First-principles data

HSE06 ΔSCF on r2SCAN geometries predicts that V$_\text{In}$ in InGaZnO$_4$ (No. 10) (Ga and Zn ordered in rows, charge -3, on the In site with 6 O at 2.15 to 2.21 Å, atom: In with 6 O at 2.06 to 2.32 Å, 3.2 Å from the defect) (remark: such values missed their lab check, which had only other elements) has an In 3d XPS chemical shift vs. the equivalent site in the defect-free crystal of -1.23 eV and an In 3d core-level shift with respect to the site-averaged pristine bulk value of -1.25 eV. HSE06 ΔSCF on r2SCAN geometries predicts that an In atom (neighbours O at 2.07, 2.08, 2.11, 2.12 and 2.25 Å; nearest metal Zn at 3.04 Å) in amorphous In-Ga-Zn-O (In:Ga:Zn = 4:2:3) (pristine, quenched model 4) (remark: not checked against measurements; a learned potential made the glass) has an In 3d core-level binding energy shift relative to the In average in the defect-free film of 0.00 eV. r2SCAN ΔSCF predicts that an In atom (neighbours O at 2.07, 2.22, 2.25, 2.26 and 2.31 Å; H at 1.88 Å; nearest metal Ga at 2.97 Å; 1.88 Å from the defect) at an O vacancy holding one H (charge -1; as H on metal; the missing O was bonded to 2 In and 1 Ga; nearest metals Ga at 1.6 Å, In at 1.9 Å, In at 2.3 Å, In at 3.2 Å and Zn at 3.3 Å) in amorphous In-Ga-Zn oxide (In:Ga:Zn = 1:2:1) (remark: not checked against measurements; a learned potential made the glass; metals trap two of the electrons, and in HSE06 such forms are almost never as stable as charge +1; without the cell's charged background, about 0.2 eV higher per unit of positive charge) has an In 3d core-level binding energy shift relative to the In average in the defect-free film of 0.10 eV. LAK ΔSCF on r2SCAN geometries predicts that an In atom (with a share of the trapped electrons; neighbours O at 2.07, 2.10, 2.30 and 2.43 Å; nearest metal Ga at 2.80 Å; 1.67 Å from the defect) at an O vacancy (charge 0; the missing O was bonded to 1 In, 1 Ga and 2 Zn; nearest metals Ga at 1.6 Å, In at 1.7 Å, Zn at 2.4 Å, Zn at 2.5 Å and Zn at 3.5 Å) in amorphous In-Ga-Zn-O (In:Ga:Zn = 4:1:1) (remark: not checked against measurements; a learned potential made the glass) has an In 3d core-level binding energy shift relative to the In average in the defect-free film of -0.27 eV. HSE06 ΔSCF predicts that an In atom (bonded to 4 O at 2.07 to 2.29 Å and 1 N at 2.14 Å; bonded to the added N; 1.1 Å into the amorphous InGaZnO4 from the interface) at an O vacancy with added N (charge -1; 2.5 Å into the amorphous InGaZnO4 from the interface) in a stack of amorphous Al2O3 on amorphous InGaZnO4 (remark: atoms' shifts narrowly missed their lab check; one small model of the interface; includes a wider rearrangement of the stack) has an In 3d core-level shift (CLS) referenced to the same atom in the defect-free cell of -0.75 eV. r2SCAN ΔSCF on HSE06 geometries predicts that an In atom (bonded to 4 O at 2.06 to 2.31 Å and 1 N at 2.13 Å; bonded to the added N; 2.4 Å into the amorphous In2O3 from the interface) at an O vacancy with added NH (charge +2; 1.3 Å into the amorphous In2O3 from the interface) in a stack of a-HfO$_2$ on a-In$_2$O$_3$ (remark: atoms' shifts narrowly missed their lab check; one small model of the interface; includes a wider rearrangement of the stack) has an In 3d core-level shift (CLS) referenced to the same atom in the defect-free cell of 0.20 eV. LAK ΔSCF on r2SCAN geometries predicts that a metal with a share of the trapped electrons at interstitial H (charge -1; with two electrons trapped on metals) in amorphous In-Ga-Zn-O (In:Ga:Zn = 2:2:1) (remark: not checked against measurements; a learned potential made the glass; without the cell's charged background, about 0.2 eV higher per unit of positive charge; some sites may ionize in a larger cell; some sites aren't minima in HSE06; some sites include a lasting rearrangement of the glass; most sites are probably less stable than at charge +1) has an In 3d BE shift vs. the defect-free film's In mean (average of the 10 sites with 3 O as bonded neighbors) of -0.28 eV, an In 3d BE shift vs. the defect-free film's In mean (average of the 18 sites with 4 O as bonded neighbors) of -0.42 eV, an In 3d BE shift vs. the defect-free film's In mean (average of the 11 sites with 5 O as bonded neighbors) of -0.50 eV, an average Zn 2p binding energy shift for 6 sites occupied by Zn, with respect to the Zn average in the defect-free film of -0.27 eV, a lowest shift in Zn 2p core-electron binding energy (ΔCEBE) among 6 zinc sites, measured from the zinc mean in the defect-free film of -0.34 eV and a Zn 2p BE shift vs. the defect-free film's Zn mean (highest of 6 sites occupied by Zn) of -0.16 eV. HSE06 ΔSCF on r2SCAN geometries gives P$_\text{i}$ in zinc-blende InP (No. 216) (charge -1, atom: In with 4 P at 2.46 to 2.59 Å, 2.5 Å from the defect) (remark: such values missed their lab check, which had only other elements; one k-point can split like atoms by about 0.3 eV) an In 3d core-level binding energy shift from the defect-free crystal of -0.60 eV. LAK ΔSCF on r2SCAN geometries predicts that an In atom (neighbours O at 2.05, 2.14 and 2.15 Å; H at 1.80 and 2.18 Å; nearest metal Zn at 3.25 Å; 1.8 Å from the defect) at an O vacancy holding two H (charge 0; as two H on metals; the missing O was bonded to 2 In and 1 Ga; nearest metals In at 1.8 Å, Ga at 2.1 Å, In at 2.4 Å, Ga at 3.1 Å and Zn at 3.4 Å) in amorphous In-Ga-Zn-O (In:Ga:Zn = 3:1:2) (remark: not checked against measurements; a learned potential made the glass; includes a lasting rearrangement of the glass) has an In 3d core-level binding energy shift relative to the In average in the defect-free film of 0.11 eV. r2SCAN ΔSCF gives an In atom (neighbours O at 2.04, 2.08, 2.19, 2.19 and 2.33 Å; nearest metal In at 3.17 Å; 2.91 Å from the defect) at interstitial H (charge +1; as a hydroxyl; nearest metals In at 2.6 Å, In at 2.8 Å, In at 2.9 Å, In at 3.2 Å and In at 3.3 Å) in In$_2$O$_3$ in the amorphous phase (remark: not checked against measurements; a learned potential made the glass; without the cell's charged background, about 0.2 eV higher per unit of positive charge) an In 3d core-level binding energy shift relative to the In average in the defect-free film of 0.06 eV. LAK ΔSCF on r2SCAN geometries predicts that an In atom (with a share of the trapped electrons; neighbours O at 2.12, 2.20, 2.35, 2.39 and 2.44 Å; nearest metal In at 2.74 Å; 2.7 Å from the defect) at interstitial H (charge -1; as a hydroxyl; nearest metals Ga at 2.4 Å, In at 2.7 Å, In at 2.8 Å, Zn at 3.0 Å and In at 3.0 Å) in amorphous In-Ga-Zn oxide (In:Ga:Zn = 1:1:2) (remark: not checked against measurements; a learned potential made the glass; it may ionize in a larger cell; metals trap two of the electrons, and in HSE06 such forms are almost never as stable as charge +1; includes a lasting rearrangement of the glass; without the cell's charged background, about 0.2 eV higher per unit of positive charge) has an In 3d core-level binding energy shift relative to the In average in the defect-free film of -0.19 eV. LAK ΔSCF on r2SCAN geometries gives an In atom (neighbours O at 2.07, 2.16, 2.22, 2.31 and 2.42 Å; H at 1.88 Å; nearest metal Zn at 3.01 Å; 1.88 Å from the defect) at an O vacancy holding two H (charge 0; as two H on metals; the missing O was bonded to 2 In and 2 Zn; nearest metals Zn at 2.0 Å, In at 2.1 Å, In at 2.2 Å, Zn at 2.5 Å and Zn at 3.4 Å) in amorphous In-Ga-Zn oxide (In:Ga:Zn = 2:1:1) (remark: not checked against measurements; a learned potential made the glass) an In 3d core-level binding energy shift relative to the In average in the defect-free film of 0.17 eV. r2SCAN ΔSCF gives an In atom (neighbours O at 2.07, 2.11, 2.12, 2.16 and 2.16 Å; nearest metal Zn at 2.99 Å; 2.58 Å from the defect) at interstitial H (charge +1; as a hydroxyl; nearest metals Zn at 2.5 Å, Zn at 2.6 Å, In at 2.6 Å, In at 2.6 Å and Zn at 2.8 Å) in a-InZnO (In:Zn = 1:2) (remark: not checked against measurements; a learned potential made the glass; without the cell's charged background, about 0.2 eV higher per unit of positive charge) an In 3d core-level binding energy shift relative to the In average in the defect-free film of 0.05 eV. HSE06 ΔSCF on r2SCAN geometries gives an In atom (neighbours O at 2.15, 2.17, 2.17, 2.19, 2.19 and 2.23 Å; nearest metal In at 3.19 Å; 2.63 Å from the defect) at interstitial H (charge +1; as a hydroxyl; nearest metals In at 2.6 Å, In at 2.6 Å, Ga at 2.8 Å, In at 2.8 Å and In at 3.2 Å) in a-InGaO (In:Ga = 3:1) (remark: not checked against measurements; a learned potential made the glass; includes a lasting rearrangement of the glass; without the cell's charged background, about 0.2 eV higher per unit of positive charge) an In 3d core-level binding energy shift relative to the In average in the defect-free film of -0.12 eV. LAK ΔSCF on r2SCAN geometries gives an In atom (with a share of the trapped electrons; neighbours O at 2.16, 2.19 and 2.21 Å; nearest metal Zn at 2.64 Å; 3.49 Å from the defect) at interstitial H (charge -1; as a hydroxyl; nearest metals Zn at 2.4 Å, Zn at 2.5 Å, Zn at 2.5 Å, Ga at 2.7 Å and In at 2.8 Å) in amorphous In-Ga-Zn oxide (In:Ga:Zn = 5:1:6) (remark: not checked against measurements; a learned potential made the glass; it may ionize in a larger cell; metals trap two of the electrons, and in HSE06 such forms are almost never as stable as charge +1; includes a lasting rearrangement of the glass; without the cell's charged background, about 0.2 eV higher per unit of positive charge) an In 3d core-level binding energy shift relative to the In average in the defect-free film of -0.47 eV. r2SCAN ΔSCF gives an In atom (with a share of the trapped electrons; neighbours O at 2.10, 2.33 and 2.34 Å; nearest metal Zn at 3.21 Å; 2.38 Å from the defect) at interstitial H (charge -1; as a hydroxyl; nearest metals In at 2.4 Å, Zn at 2.5 Å, In at 2.6 Å, Zn at 2.6 Å and Ga at 3.5 Å) in amorphous In-Ga-Zn oxide (In:Ga:Zn = 1:1:4) (remark: not checked against measurements; a learned potential made the glass; it may ionize in a larger cell; metals trap two of the electrons, and in HSE06 such forms are almost never as stable as charge +1; without the cell's charged background, about 0.2 eV higher per unit of positive charge) an In 3d core-level binding energy shift relative to the In average in the defect-free film of -0.74 eV. PBEsol ΔSCF on r2SCAN geometries predicts that a Sb$_\text{Si}$-In$_\text{Si}$ pair in diamond cubic Si (charge 0, atom: In with 3 Si at 2.50 Å and 1 Sb at 2.74 Å, part of the defect) (remark: such values missed their lab check, which had only other elements; one k-point can split like atoms by about 0.3 eV) has an In 3d binding energy minus that of indium substituting for silicon in charge state -1 of 0.54 eV. HSE06 ΔSCF predicts that an In atom (bonded to 4 O at 2.03 to 2.17 Å; 2.6 Å into the amorphous InGaZnO4 from the interface) in a stack of a-HfO$_2$ on a-InGaZnO$_4$ (remark: atoms' shifts narrowly missed their lab check; one small model of the interface) has an In 3d chemical shift from the average binding energy in the bulk-like region of the amorphous InGaZnO$_4$ of 0.16 eV. HSE06 ΔSCF on r2SCAN geometries gives an In atom (neighbours O at 2.05, 2.11, 2.13, 2.14 and 2.28 Å; nearest metal Zn at 3.13 Å) in amorphous In-Ga-Zn-O (In:Ga:Zn = 5:1:3) (pristine, quenched model 3) (remark: not checked against measurements; a learned potential made the glass) an In 3d core-level binding energy shift relative to the In average in the defect-free film of -0.17 eV. LAK ΔSCF on r2SCAN geometries predicts that an In atom (with a share of the trapped electrons; neighbours O at 2.20, 2.21, 2.24, 2.40 and 2.54 Å; nearest metal Ga at 2.70 Å; 1.65 Å from the defect) at an O vacancy (charge 0; the missing O was bonded to 1 In and 2 Ga; nearest metals Ga at 1.6 Å, In at 1.6 Å, Ga at 2.7 Å, Ga at 3.0 Å and In at 3.2 Å) in a-InGaO (In:Ga = 1:1) (remark: not checked against measurements; a learned potential made the glass) has an In 3d core-level binding energy shift relative to the In average in the defect-free film of -0.42 eV.